Calculations on Ge substituting for Si at the NiSi₂(001)/Si(001) interface (1.69×10¹⁴ per cm²) with r2SCAN (remark: an idealized interface; this method failed its lab check) yield an E(impurity at interface) − E(impurity in bulk Si) of 0.00 eV, an impurity segregation energy (interface minus bulk NiSi₂) of -0.56 eV, a transfer energy from bulk Si to bulk NiSi₂ of 0.56 eV and an n-SBH shift relative to the undoped interface of -0.01 eV.
Calculations on Sn substituting for Si at the C49-TiSi₂(021)/Si(110) interface (1.19×10¹⁴ per cm²) with r2SCAN (remark: the contact is strongly strained; an idealized interface; this method failed its lab check) yield an E(impurity at interface) − E(impurity in bulk Si) of -0.64 eV, a ΔE_seg from C49-TiSi₂ of -1.08 eV and a ΔE_part = E(in C49-TiSi₂) − E(in Si) of 0.45 eV.
With r2SCAN, we obtain for lanthanum substitution for titanium at the TiSi(101)/Si(001) interface (0.84×10¹⁴ per cm²) (remark: another sort of site lies lower; an idealized interface; this method failed its lab check) an impurity segregation energy (interface minus bulk TiSi) of -1.44 eV and an n-SBH shift relative to the undoped interface of -0.09 eV.
With HSE06, we obtain for As substituting for Si at the CoSi₂(110)/Si(110) interface (1.59×10¹⁴ per cm²) (remark: the contact is strongly strained; an idealized interface; the same calculation in r2SCAN failed its lab check) an E(impurity at interface) − E(impurity in bulk Si) of -0.68 eV, an impurity segregation energy (interface minus bulk CoSi₂) of -0.58 eV and a transfer energy from bulk Si to bulk CoSi₂ of -0.09 eV.
Calculations on O in an interfacial interstitial site of the GaAs/Ge(110) heterostructure (1.46×10¹⁴ per cm²) with HSE06 yield an E(impurity at interface) − E(impurity in bulk Ge) of -0.22 eV, an impurity segregation energy (interface minus bulk GaAs) of -0.70 eV, a transfer energy from bulk Ge to bulk GaAs of 0.48 eV and a band offset shift (GaAs − Ge) of 0.04 eV.
With r2SCAN, we obtain for H as an interstitial at the interface of NiSi(001) on Si(001) (0.56×10¹⁴ per cm²) (remark: the contact is strongly strained; an idealized interface; this method failed its lab check) an E(impurity at interface) − E(impurity in bulk Si) of -1.63 eV and an impurity segregation energy (interface minus bulk NiSi) of -1.06 eV.
With r2SCAN, we obtain for Al in place of Ge or Si at the interface of Ge on Si(110) (0.8×10¹⁴ per cm²) an E(impurity at interface) − E(impurity in bulk Si) of -0.53 eV and an E(impurity at interface) − E(impurity in bulk Ge) of 0.04 eV.
Calculations on H as an interstitial at the interface of GeO2 on Ge(001) (1.55×10¹⁴ per cm²) with HSE06 (remark: a nearly equal site gives another shift; an idealized interface; this method failed its lab check) yield an E(impurity at interface) − E(impurity in bulk Ge) of -1.09 eV and a ΔV_dopant (electron energy, GeO₂ − Ge) of -0.88 eV.
Calculations on Se in place of Ge at the interface of GaAs on Ge(001) (1.55×10¹⁴ per cm²) with HSE06 yield an E(impurity at interface) − E(impurity in bulk Ge) of -0.50 eV and a band offset shift (GaAs − Ge) of 0.40 eV.
With HSE06, we obtain for N in place of Si at the interface of C54-TiSi2(311) on Si(111) (1.3×10¹⁴ per cm²) (remark: another sort of site lies lower; the contact is strongly strained; an idealized interface; the same calculation in r2SCAN failed its lab check) a segregation energy E_seg referenced to C54-TiSi₂ bulk (negative = favors interface) of -2.27 eV.
With r2SCAN, we obtain for S substituting for Si at the TiSi(001)/Si(111) interface (1.95×10¹⁴ per cm²) (remark: the contact is strongly strained; a lone dopant may differ; an idealized interface; this method failed its lab check) an impurity segregation energy (interface minus bulk TiSi) of -1.21 eV.
With HSE06, we obtain for a substitutional Te impurity (Ge or Si site) at the Ge-on-Si(001) interface (1.69×10¹⁴ per cm²) an E(impurity at interface) − E(impurity in bulk Si) of 0.01 eV, an E(impurity at interface) − E(impurity in bulk Ge) of -0.09 eV and an impurity energy in bulk germanium relative to bulk silicon of 0.11 eV.
Calculations on Te-for-Si substitution at the TiSi₂(311)/Si(111) interface, TiSi₂ in the C54 phase (0.43×10¹⁴ per cm²) with r2SCAN (remark: the contact is strongly strained; an idealized interface; this method failed its lab check) yield an E(impurity at interface) − E(impurity in bulk Si) of -1.93 eV and a segregation energy E_seg referenced to C54-TiSi₂ bulk (negative = favors interface) of -0.69 eV.
Calculations on H_i at the In₀.₅Ga₀.₅P/GaAs(001) heterointerface (1.56×10¹⁴ per cm²) with HSE06 yield an impurity segregation energy (interface minus bulk GaAs) of -0.20 eV, an impurity segregation energy (interface minus bulk In₀.₅Ga₀.₅P) of 0.09 eV, a partitioning energy (bulk In₀.₅Ga₀.₅P minus bulk GaAs) of -0.29 eV and a change in the band offsets of In₀.₅Ga₀.₅P relative to GaAs of 0.02 eV.
With r2SCAN, we obtain for a substitutional Sb impurity (Ge or Si site) at the Ge-on-Si(001) interface (1.69×10¹⁴ per cm²) an E(impurity at interface) − E(impurity in bulk Si) of 0.04 eV, an E(impurity at interface) − E(impurity in bulk Ge) of -0.16 eV and an impurity energy in bulk germanium relative to bulk silicon of 0.20 eV.
With r2SCAN, we obtain for Al_Si substitutional defect at the Ti₃SiC₂(0001)//4H-SiC(0001) interface (3.05×10¹⁴ per cm²) (remark: the reference site may not be converged; a lone dopant may differ; an idealized interface; this method failed its lab check on Si and Ge) a segregation energy referenced to the 4H-SiC interior (negative favours the interface) of -0.93 eV, an impurity segregation energy (interface minus bulk Ti₃SiC₂) of 0.12 eV and a partition energy, bulk Ti₃SiC₂ minus bulk 4H-SiC of -1.05 eV.
With r2SCAN, we obtain for Sb in place of Si at the interface of CoSi2(001) on Si(001), with half a plane of Co (1.69×10¹⁴ per cm²) (remark: the contact is strongly strained; the reference site may not be converged; an idealized interface; this method failed its lab check) an E(impurity at interface) − E(impurity in bulk Si) of -0.90 eV, an impurity segregation energy (interface minus bulk CoSi₂) of -1.31 eV and a transfer energy from bulk Si to bulk CoSi₂ of 0.41 eV.
Calculations on Cd in place of Al or Ga at the interface of Al0.25Ga0.75N on GaN(0001) (2.85×10¹⁴ per cm²) with r2SCAN yield an impurity segregation energy (interface minus bulk GaN) of -0.02 eV, an impurity segregation energy (interface minus bulk Al₀.₂₅Ga₀.₇₅N) of -0.01 eV and a partitioning energy (bulk Al₀.₂₅Ga₀.₇₅N minus bulk GaN) of -0.01 eV.
Calculations on Pt in place of Co at the interface of CoSi2(111) on Si(111), type B (0.65×10¹⁴ per cm²) with r2SCAN (remark: the contact is strongly strained; an idealized interface; this method failed its lab check) yield an impurity segregation energy (interface minus bulk CoSi₂) of 0.42 eV.
Calculations on F_i at the NiSi₂(111)/Si(111) interface, type A (0.49×10¹⁴ per cm²) with r2SCAN (remark: another sort of site lies lower; a nearly equal site gives another shift; an idealized interface; this method failed its lab check) yield an E(impurity at interface) − E(impurity in bulk Si) of -0.20 eV, an impurity segregation energy (interface minus bulk NiSi₂) of -1.50 eV and an n-SBH shift relative to the undoped interface of 0.00 eV.
Calculations on an interfacial Te_Ge or Te_Si defect in the Si₀.₇₅Ge₀.₂₅/Si(110) heterostructure (1.19×10¹⁴ per cm²) with HSE06 (remark: the alloy is an ordered stand-in) yield an E(impurity at interface) − E(impurity in bulk Si) of -0.06 eV, an impurity segregation energy (interface minus bulk Si₀.₇₅Ge₀.₂₅) of 0.01 eV and a transfer energy from bulk Si to bulk Si₀.₇₅Ge₀.₂₅ of -0.07 eV.
With HSE06, we obtain for Sb in place of Ge or Si at the interface of Si0.5Ge0.5 on Si(110) (1.19×10¹⁴ per cm²) (remark: the alloy is an ordered stand-in) an E(impurity at interface) − E(impurity in bulk Si) of 0.02 eV, an impurity segregation energy (interface minus bulk Si₀.₅Ge₀.₅) of -0.01 eV and a transfer energy from bulk Si to bulk Si₀.₅Ge₀.₅ of 0.02 eV.
With HSE06, we obtain for F interstitial at the NiSi(101)/Si(111) interface (1.95×10¹⁴ per cm²) (remark: another sort of site lies lower; a lone dopant may differ; an idealized interface; the same calculation in r2SCAN failed its lab check) an E(impurity at interface) − E(impurity in bulk Si) of -1.86 eV, an impurity segregation energy (interface minus bulk NiSi) of -3.53 eV, a transfer energy from bulk Si to bulk NiSi of 1.66 eV and an n-SBH shift relative to the undoped interface of 0.34 eV.
Calculations on Ge substituting for Si at the TiSi(101)/Si(001) interface (0.84×10¹⁴ per cm²) with r2SCAN (remark: an idealized interface; this method failed its lab check) yield an E(impurity at interface) − E(impurity in bulk Si) of -0.05 eV, an impurity segregation energy (interface minus bulk TiSi) of -0.39 eV and an n-SBH shift relative to the undoped interface of -0.01 eV.